DFT results

| formula | functional | remark | adsorption energy relative to the free atom (negative = bound) [eV] |
|---|---|---|---|
| a single Co adatom on Ta(110) with Sb in a quarter of its top layer | RPBE | the same calculation in r2SCAN+rVV10 missed its lab check on metal adatoms; the adatom is metastable, as it's lower once it enters or rearranges the surface; the adatom is partly embedded, or the surface buckles under it; functionals disagree on its spin; the added element's arrangement is assumed | -4.031 |